4H-SiC (space group P6_3mc, #186), boron-on-carbon substitution adjacent to a beryllium-on-silicon substitution (BC–BeSi), 4H polytype, charge -2, spin 1/2, on the hexagonal site of Si and the quasi-cubic site of C, about Cs symmetry, nucleus: C with 4 Si at 1.87 to 1.91 Å, 3.07 Å from the atom with the most spin, mean of 2 alike; PBEsol on HSE06 geometries; carbon-13 contact hyperfine coupling: 13.4 MHz; anisotropic ¹³C HFC A_aniso (A∥ = A_iso + 2A_aniso): 4.22 MHz; spin density integrated over the atom's Voronoi cell: 0.040 electrons
C (space group Fd-3m), Ge on C's site next to Mg on C's site, charge -1, spin 1/2, about Cs symmetry, nucleus: C with 4 C at 1.55 to 1.58 Å, 2.56 Å from the atom with the most spin, mean of 2 alike; DFT-HSE06; carbon-13 contact hyperfine coupling: 18.9 MHz; anisotropic ¹³C HFC A_aniso (A∥ = A_iso + 2A_aniso): 1.41 MHz; spin density integrated over the atom's Voronoi cell: 0.012 electrons; PAW-sphere s spin population of the atom: 0.003 electrons; p-orbital spin population in the atom's PAW sphere: 0.006 electrons